orthorhombic Ir5Co [Amm2], uudd state
functional: AM05
remark: doubtful
total energy relative to the calculation initialised with parallel magnetic moments: 5.387 meV per Co atom

orthorhombic MoCoPt2 [Pmm2], +−+− spin arrangement
functional: hybrid DFT (HSE06)
remark: doubtful
total energy relative to the calculation initialised with parallel magnetic moments: 7.592 meV per Co atom